DFT results

RPBE//rev-vdW-DF2 gives CH2CNC on N-precovered Ru(0001) (3.9 N/nm²) (1.02 nm² cell) (remark: the same calculation in rev-vdW-DF2 missed its lab check on clean surfaces; the layer rearranges into a higher form than its reference, and a lower one may exist; the search may have missed a lower arrangement of the layer) a formation energy (against CH4(g), NH3(g) and H2(g)) of 5.83 eV and a change in adsorption energy from the clean surface (positive if weaker) of 0.65 eV.